When interstitially segregated B at the Σ3 (111)[1-10] STGB in bcc Mo (GB coverage: 1 B/(0.17 nm²), loading: tension along the GB normal, T: 0 K, lateral lattice: fixed, bicrystal: 30 sites, min. width: 4.5 Å, GB spacing: 14 Å, strain reference: clean bicrystal length) is calculated with r2SCAN, the distance between the Mo-Mo neighbours that the load stretches most (at the highest stress) is 4.30 Å, the radius of the largest void, to the nearest nucleus (at the highest stress) is 2.2 Å and the largest lateral slip between neighbouring atoms (at the highest stress) is 0.1 Å.